First-principles data

Task: estimate the r2SCAN with HSE06 band edges result for H vacancy in NaLiB2N2H10 in P-1 (site 2i at 0.47 0.59 0.62) (remark: further charges may be stable).
Answer: number of unpaired electrons (q = +1) 0.00, number of unpaired electrons (q = 0) 1 and number of unpaired electrons (q = -1) 0.00

Q: What does r²SCAN give for the (410) facet of Pt₂Ge₃ in #62 (terminated by Ge over Pt)?
A: The mean tensile surface stress (τ_11 + τ_22)/2 is 0.8 N/m.

Q: What does RPA+ on r2SCAN's orbitals give for interstitial Fe (Feᵢ) diffusion in diamond-cubic silicon (q = +1, unpaired electrons: 3) (remark: The lowest form's or the saddle's largest moves, in the smaller cell and then in HSE06, add up to over 0.8 Å, so HSE06's value is less sure)?
A: The ΔE_m for three-dimensional migration is 0.61 eV.

Q: What does r2SCAN with HSE06 band edges give for H in an interstitial position in ordered Sr₀.₅Ca₀.₅F₂ in #166?
A: The (-/+) charge transition level above the VBM is 5.88 eV and the (-/+) charge transition level below the CBM is 3.16 eV.